At the HSE06+D3 level, orthorhombic yttrium fluoride (#62) shows a net magnetic moment μ of 0.00 μB per atom.
According to r2SCAN, a (116)-oriented tetragonal Pt7HoGe2 surface (#139) has a work function of 4.97 eV.
According to r2SCAN, Li3CuS8 (P21/c) (wavelength: 633, thickness: 10) has a reflectance difference between polarizations at 633 nm of 38 points, a spectrally averaged (400–700 nm) volume-normalised absorption of a small nanosphere in water of 14.3 μm² per μm³, a spectrally averaged (700–1350 nm) volume-normalised absorption of a small nanosphere in water of 27.5 μm² per μm³ and a ⟨ε2^inter⟩ (λ = 800–2500 nm) of 12.8.
According to r2SCAN, the (101) surface of CaGdTiTaO7 (Imma) has a surface energy per unit area of 1.30 J/m^2.
At the r2SCAN+rVV10 level, KGaSnSi4P2 (P3m1) shows a formation energy of -0.19 eV per atom.
According to r2SCAN, triclinic W7Sc8Gd8TeO48 (#1) has a shear modulus μ of 82 GPa and a Young's modulus of elasticity of 211 GPa.
According to r2SCAN, a (01-18)-oriented rhombohedral Al2Pt5O4 surface (#166) has a work function of 5.09 eV.
At the r2SCAN level, Mg17Cd22Sb5N6 (P4/mmm) shows a formation energy of -0.39 eV per atom.
According to HSE06, Sr5Bi2O2 (P4/mmm) has a calculated band-gap energy of 1.19 eV.
According to r2SCAN+rVV10, orthorhombic Cd6Cs6Te11 (#26) has a V/N of 40.1 Å³/atom.
At the r2SCAN level, tetragonal Cu2YGe2 (#139) (spin-orbit: if heavy) shows a r2SCAN electron-phonon resistivity at 300 K in the lowest-resistivity direction, including any SOC correction of 13.46 μΩ·cm, a resistivity anisotropy ρ_max/ρ_min (r2SCAN, with any spin-orbit correction) of 1.15, a r2SCAN Ziman electron-phonon resistivity at 77 K, SOC-corrected where applicable of 2.37 μΩ·cm, a relative increase in electron-phonon resistivity with temperature at 300 K in r²SCAN (spin-orbit correction included, if any) of 0.358 % per K, an electron Drude lifetime τD at T = 300 K from r2SCAN, with spin–orbit correction if any of 15.3 fs and a plasma frequency ωp (r²SCAN, with any spin-orbit correction) of 4.76 eV.
At the Boltzmann equation in PET-MAD, on a structure that the potential relaxed and DFT didn't level, tetragonal zinc phosphide (temperature: 300) shows a mean phonon thermal conductivity κph at 300 K from the Peierls-Boltzmann equation with a learned interatomic potential of 0.75 W/mK, a BTE-calculated κ_latt in the direction of easiest heat flow at 300 K (ML interatomic potential) of 0.84 W/mK, a lattice contribution to the thermal conductivity at 300 K, minimized over direction (Boltzmann equation, ML interatomic potential) of 0.57 W/mK, a ratio of largest to smallest principal lattice thermal conductivity at 300 K from the phonon Boltzmann equation with a machine-learnt potential of 1.46, a direction-averaged LTC in the isotopically pure limit at 300 K (MLP-based phonon BTE) of 0.75 W/mK and a mean relative phonon linewidth at 300 K (BTE, machine-learning potential) of 7.00 %.